Q: What does HSE06 on r2SCAN geometries give for a-InZnO (In:Zn = 1:3) (pristine) (remark: such values missed their lab check; a learned potential made the glass)?
A: The mean size of the quadrupole coupling C_Q of ¹⁷O (mean over 7 quenched samples) is 2.55 MHz, the mean size of the quadrupole coupling C_Q of ¹⁷O (lowest of 7 quenched samples) is 2.43 MHz, the mean size of the quadrupole coupling C_Q of ¹⁷O (highest of 7 quenched samples) is 2.69 MHz, the scatter (1σ) of the mean size of the quadrupole coupling C_Q of ¹⁷O (over 7 quenched samples) is 0.11 MHz, the mean size of the quadrupole coupling C_Q of ⁶⁷Zn (mean over 7 quenched samples) is 21.0 MHz and the mean size of the quadrupole coupling C_Q of ⁶⁷Zn (lowest of 7 quenched samples) is 19.4 MHz.

Task: estimate the DFT-r2SCAN result for the 102 O atoms in amorphous In-Zn oxide (In:Zn = 5:1) (defect-free, quenched sample 7) (remark: such values missed their lab check; a learned potential made the glass).
Answer: mean size of the quadrupole coupling C_Q of ¹⁷O (over all) 2.93 MHz, mean size of the quadrupole coupling C_Q of ¹⁷O (over the 30 bonded to 3 metals) 4.29 MHz and mean size of the quadrupole coupling C_Q of ¹⁷O (over the 72 bonded to 4 metals) 2.37 MHz

Task: estimate the r2SCAN with semicore states result for a-GaZnO (Ga:Zn = 1:2) (pristine) (remark: such values missed their lab check; a learned potential made the glass).
Answer: mean size of the quadrupole coupling C_Q of ¹⁷O (mean over 7 quenched samples) 3.67 MHz, mean size of the quadrupole coupling C_Q of ¹⁷O (lowest of 7 quenched samples) 3.60 MHz, mean size of the quadrupole coupling C_Q of ¹⁷O (highest of 7 quenched samples) 3.87 MHz, scatter (1σ) of the mean size of the quadrupole coupling C_Q of ¹⁷O (over 7 quenched samples) 0.09 MHz, mean size of the quadrupole coupling C_Q of ⁶⁷Zn (mean over 7 quenched samples) 24.0 MHz and mean size of the quadrupole coupling C_Q of ⁶⁷Zn (lowest of 7 quenched samples) 22.2 MHz

Q: What does LAK on r2SCAN geometries give for amorphous Ga-Zn oxide (Ga:Zn = 1:1) (defect-free) (remark: such values missed their lab check; a learned potential made the glass)?
A: The mean size of the quadrupole coupling C_Q of ¹⁷O (mean over 8 quenched samples) is 3.96 MHz, the mean size of the quadrupole coupling C_Q of ¹⁷O (lowest of 8 quenched samples) is 3.82 MHz, the mean size of the quadrupole coupling C_Q of ¹⁷O (highest of 8 quenched samples) is 4.07 MHz, the scatter (1σ) of the mean size of the quadrupole coupling C_Q of ¹⁷O (over 8 quenched samples) is 0.08 MHz, the mean size of the quadrupole coupling C_Q of ⁶⁷Zn (mean over 8 quenched samples) is 22.2 MHz and the mean size of the quadrupole coupling C_Q of ⁶⁷Zn (lowest of 8 quenched samples) is 20.3 MHz.